Computed values

crystal	case	method	remark	shift of the vacuum level from the unmodified surface, relative to the potential deep in the slab [eV]
Si$_{0.5}$Ge$_{0.5}$(100)-(2×1), initially with one H on each dimer atom, in which 4.9 H per nm² have been swapped for I	1.23 nm² cell	HSE06//r²SCAN+rVV10	one random arrangement of the alloy; r2SCAN+rVV10 missed its lab check on level shifts	0.79
Si(111):H, one H on each top Si atom, after substituting I for 0.9 H per nm²	1.15 nm² cell	rev-vdW-DF2//r²SCAN+rVV10	r2SCAN+rVV10 missed its lab check on level shifts	0.16
a rearranged form of amorphous SiO2 with F, after replacing 4.1 O per nm² by 2 F each	1.45 nm² cell	HSE06//r²SCAN+rVV10	a rebuilt layer, which a real surface needn't reach; one patch of a glass that a learned potential made	0.11
F-covered InP(110) at a coverage of 8.2 F atoms/nm², starting from the clean surface	1.47 nm² cell	rev-vdW-DF2//r²SCAN+rVV10	a rebuilt layer, which a real surface needn't reach; r2SCAN+rVV10 missed its lab check on level shifts	1.08
fluorine-modified amorphous HfO$_{2}$ in which 0.8 out of 6.7 OH per nm² have been substituted by F	1.20 nm² cell	RPBE//r²SCAN+rVV10	one patch of a glass that a learned potential made	0.28
β-Si$_{3}$N$_{4}$(0001) precovered with 6.0 F/nm² and 6.0 NH/nm², with 4.0 N/nm² each then replaced by 3 F	1.50 nm² cell	HSE06//r²SCAN+rVV10	a rebuilt layer, which a real surface needn't reach	1.29
initially bare monoclinic ZrO2(-111), after replacing 1.5 O per nm² by 2 F each	1.33 nm² cell	RPBE//r²SCAN+rVV10	-	0.15
initially bare (110) surface of rutile TiO$_{2}$ after exchanging 1.7 oxygen atoms per square nanometer for 2 chlorine atoms apiece	1.15 nm² cell	HSE06//r²SCAN+rVV10	a rebuilt layer, which a real surface needn't reach; sensitive to the slab's thickness	0.74
clean p(2×2)-reconstructed Ge(100) surface with asymmetric (buckled) dimers after uptake of 0.8 HCl/nm²	1.28 nm² cell	HSE06//r²SCAN+rVV10	r2SCAN+rVV10 missed its lab check on level shifts	0.31
initially clean MgO(100) with 2.8 adsorbed HCl molecules per nm²	1.41 nm² cell	HSE06//r²SCAN+rVV10	a rebuilt layer, which a real surface needn't reach	1.70
hydroxylated rutile SnO2(110), with 4.7 terminal OH and 4.7 bridging OH per nm², after adsorbing 6.2 HF per nm²	1.29 nm² cell	rev-vdW-DF2//r²SCAN+rVV10	sensitive to the slab's thickness	0.37
initially bare amorphous InGaZnO$_{4}$ surface at an adsorbed HBr coverage of 1.7 nm⁻²	1.16 nm² cell	RPBE//r²SCAN+rVV10	a rebuilt layer, which a real surface needn't reach; one patch of a glass that a learned potential made	0.17